Calculated properties

Task: estimate the HSE06 on r2SCAN geometries result for an In atom (bonded to 5 O; 2.09 Å from the defect) at an O vacancy (charge +2; the missing O was bonded to 3 In and 1 Zn; nearest metals In at 2.1 Å, In at 2.2 Å, Zn at 2.4 Å, In at 2.8 Å and Zn at 3.5 Å) in amorphous multicomponent oxide with In, Ga and Zn cations in a mole ratio of 1:1:2 (remark: such values missed their lab check, which had only other elements; a learned potential made the glass; includes a lasting rearrangement of the glass).
Answer: C_Q(¹¹⁵In) 258 MHz

Task: estimate the a mean-field microkinetic model on RPBE//rev-vdW-DF2 (worse than guessing on published processes) result for thermal ALD of NiSi on Ni/Si-terminated NiSi(111) from Ni(Me-amd)2, then SiH4 (doses: 10 Pa for 2 s then 100 Pa for 10 s, with 5 s purges, Me-amd: N,N'-dimethylacetamidinate) (remark: this model missed its lab check; growth from the precursor alone may be false; the precursor already loosens a ligand as it lands; the model has no sink for the precursor's carbon, so any that stays limits growth; saturation is unsure, as dense layers rebuild the surface; self-limited growth, off the film's composition; the amount may depend on the film's assumed reach).
Answer: net Ni atom uptake per ALD cycle at 300 °C 22 atoms/nm² and net Si atom uptake per ALD cycle at 300 °C 12 atoms/nm²

Task: estimate the transition-state theory on ωB97M-V//r2SCAN+rVV10 result for tricarbonyl(trimethylenemethane)ruthenium adsorbed on a full inhibitor layer of butyl(dimethylamino)dimethylsilane (bound by SiMe2(nBu)(NMe2) + H* → SiC6H15* + C2H7N; 2.1 per nm²) on amorphous SiO2 with 4.1 OH per nm² (1.45 nm² cell, gas at 10 Pa) (remark: not checked against measurements; one patch of a glass that a learned potential made; the slab has a lower form; with estimated vibrations).
Answer: common logarithm of the fraction of sites occupied by the intact molecule at equilibrium at 250 °C, disregarding reactions -9.9

Task: estimate the ωB97M-V//r2SCAN+rVV10 with a CCSD(T) cluster correction result for the etch step (*N)2(*NH)Si(NH2) + H2O(g) → (*N)(*NH)Si(NH2)(OH) + *NH (H2O breaking the Si-N back bond (to *N)) on Si3N4(0001) (β phase) covered by NH2 at 6.0 per nm² and NH at 6.0 per nm² (surface unit cell of 1.50 nm²) (remark: r2SCAN+rVV10 missed its lab check on barriers; the saddle may be that of another motion).
Answer: activation energy E_a, referenced to the adsorbed state 2.39 eV, energy of the TS referenced to the separated reactants 1.96 eV and transition-state energy relative to the final state, E_TS − E_FS 0.95 eV

Q: What does RPBE//r2SCAN+rVV10 give for the reaction HfCp(NMe2)3 → Hf(C5H5)(NMe2)2* + NMe2* (HfCp(NMe2)3 = (cyclopentadienyl)tris(dimethylamido)hafnium) on bare (110) face of molybdenum (1.12 nm² surface unit cell) (remark: r2SCAN+rVV10 missed its lab check on barriers; crowded by its periodic images)?
A: The activation energy E_a referenced to the adsorbed state is 0.66 eV and the transition-state energy referenced to the reactants at infinite separation is 1.02 eV.

Task: estimate the r2SCAN meta-GGA result for N migration by the vacancy mechanism in β-Ga2O3 in C2/m (path: the lowest for long-range travel along one line, on O's site, paired with a vacancy of O, charge -1) (remark: a rival form or path lies close; not checked against measurements).
Answer: activation volume for migration (positive when the barrier increases with pressure) 3.8 Å³, rate of change of the diffusion barrier with equibiaxial tensile strain in the (001) plane -75 meV/% and slope of the hopping barrier versus tensile strain for uniaxial loading along [100] 61 meV/%

Task: estimate the ωB97X-D3(BJ) result for gaseous BMeCl⁺ (singlet, cation of: chloro(methyl)boron).
Answer: Hirshfeld atomic charge of B 0.47 e, Hirshfeld (stockholder) charge of the coordinated methyl group 0.25 e and Hirshfeld atomic charge of Cl 0.28 e

Q: What does TASK give for a Si vacancy with added H near the interface of SiO2 on Si(001) (model 3) (3.4 Å from interface 1 on the Si side) (remark: one site in one model; one charge is only metastable; includes a wider rearrangement of the stack; the same calculation in HSE06 missed its lab check)?
A: The thermodynamic charge-state transition energy (-1/-2) from the top of the silicon valence band is 1.47 eV.